DFT results

HSE06 hybrid DFT gives Zr3GeO8 [P-43m] a calculated energy band gap of 5.70 eV. r2SCAN meta-GGA predicts that magnesium scandium selenide (MgSc<sub>2</sub>Se<sub>4</sub>) [P2<sub>1</sub>/c, #14] has a volume of 23.3 Å³ per atom. r²SCAN+rVV10 predicts that CdSnAsP [I212121] has a K<sub>0</sub> of 62 GPa. r²SCAN+rVV10 gives Tl8Al4Si2Te3Se11 [P1] a K<sub>0</sub> of 18 GPa. r2SCAN meta-GGA gives K<sub>2</sub>PtC<sub>2</sub> (10-10) [P-3m1, #164] an ionisation energy of 1.92 eV. r²SCAN+rVV10 gives the (100) surface of CsSi3P3 [C2/m] an ionisation energy of 3.35 eV. HSE06 hybrid DFT predicts that LaBiGeO6 [P312] has a calculated direct gap E<sub>g</sub>^dir of 3.71 eV. HSE06 hybrid DFT predicts that Sr<sub>4</sub>Ru<sub>2</sub>O<sub>9</sub> [P321, #150] has a calculated energy band gap of 2.74 eV. HSE06+D3 gives PbIn<sub>2</sub>Te<sub>4</sub> [R-3m, #166] a calculated direct gap E<sub>g</sub>^dir of 1.26 eV, a bandgap calculated with spin–orbit coupling (SOC) of 0.66 eV, a ρ of 6.39 g cm⁻³ and an E<sub>compound</sub> − E<sub>competing</sub> phases of 73 meV per atom. rev-vdW-DF2 gives Pd<sub>2</sub>SiSe<sub>4</sub> [I422, #97] a ρ of 5.88 g cm⁻³ and an E<sub>compound</sub> − E<sub>competing</sub> phases of 31 meV per atom. r2SCAN meta-GGA gives V<sub>4</sub>Mn<sub>3</sub>Al [Im-3m, #229] an average energy of a set of vacancies of 1.89 eV. r2SCAN meta-GGA gives Sc<sub>2</sub>ZrGe<sub>3</sub> [Pnma, #62] a net spin moment of 0.00 μB per atom. r2SCAN meta-GGA predicts that LaTiSbO<sub>6</sub> [P2/m, #10] has a K<sub>0</sub> of 140 GPa. r2SCAN meta-GGA predicts that CsNaZr<sub>6</sub>Co<sub>2</sub>P<sub>4</sub>S<sub>4</sub> [R-3m, #166] has a shear modulus G of 50 GPa and an E of 127 GPa. r2SCAN meta-GGA predicts that SrSc<sub>3</sub>InO<sub>2</sub> [P4/nmm, #129] has a heat of formation of -1.96 eV per atom. r2SCAN meta-GGA gives AgCu6O8 [Pmn21] a volume of 11.8 Å³ per atom.